Calculated properties

Within PET-OMat-S (machine-learned potential), Nb₂CrMn₃Co₆ (space group C2/m) is found to have a softest optical mode frequency at q = 0 (negative if unstable) of 106.7 cm⁻¹.
Ag₂HgSiS₃Te (space group Cm) (+2% biaxial (010) strain at constant perpendicular cell length) was studied in DFT (r2SCAN), where its ΔE vs. the undeformed cell equals 6.933 meV per atom and its half-trace of the in-plane stress tensor (compression negative) equals 2.262 GPa.
Within RPA@PBEsol, Co₃NiAl₄ (space group Im3̄m) (remark: doubtful: it includes the strain energy of another functional's geometry) is found to have a formation energy from the elements of -0.5 eV/atom.
Within hybrid DFT (HSE06), Rb₃K₂LiSb₂ (space group R3̄m) is found to have a K_0 of 13 GPa.
Within rev-vdW-DF2, HfZr₂Se₆ (space group P3̄1c) (biaxial ε_∥ = +1%, (0001) plane) is found to have a V/N of 25 A^3/atom.
Within DFT-PBEsol, calcium carbide (space group I4/mmm) (biaxial ε_∥ = -2.4%, (110) plane) is found to have a relative change in the (110) interplanar spacing of 0.841 %.
Within SevenNet-0 (machine-learned potential), BaSbH (space group P1) (biaxial ε_∥ = -1.5%, (010) plane) is found to have a ΔE vs. the undeformed cell of 1.596 meV per atom and a half-trace of the in-plane stress tensor (compression negative) of -0.561 GPa.
Si₂S₃Se (space group P1) (P1 configuration) was studied in r2SCAN+D3(BJ), where its formation energy from the elements equals -0.7 eV/atom.
Within DFT-PBEsol, AgSn₂InTe₄ (space group Imma) (Imma configuration, 62% heteroatomic pairs) is found to have an average DOS within approximately ±0.4 eV of the Fermi level of 0.421 states/eV per atom and an energy relative to the P2/m ordering of 28.52 meV per atom.
Within PET-OMat-S (machine-learned potential), Li₂PbSnS₂Se₂ (space group P4̄2₁m) is found to have a transverse sound velocity v_t of the polycrystalline aggregate of 1.647 km s⁻¹ and a Debye temperature (elastic) of 184.8 K.
Within hybrid DFT (HSE06), Ag7Zr6F31 (space group R-3) (+0.5% uniaxial strain along [11-20]) is found to have a CBM effective mass of 0.72 m0.
Ca₃ScNP₂ (space group Immm) was studied in r2SCAN+rVV10, where its CBM effective mass equals 0.28 m0.
Within DFT-PBEsol, Y₆ScGaN₈ (space group P2/m) (remark: doubtful: the gap is so narrow that the bands may be inverted) is found to have a harmonic average of the effective mass of holes over crystal directions of 0.369 m0.
Ba₃ZrHf₂O₉ (space group P4/mmm) (at a pressure of 3 GPa) was studied in PET-MAD-S 1.6+D3(BJ) (machine-learned potential), where its V/N equals 14 A^3/atom.
Within BEEF-vdW, Pd₄CoCu₃O₈ (space group R3̄m) is found to have a net magnetization of 0.1 μ_B/atom.
In₈Pb₂AsP₃ (space group Pm) was studied in DFT (LDA), where its formation energy from the elements equals -0.1 eV/atom.